Computed values

Task: estimate the vdW-DF-C09 result for orthorhombic Pt2Ca2SiGe5 (Amm2) (remark: doubtful: it includes the strain energy of another functional's geometry).
Answer: E_form -0.6 eV/atom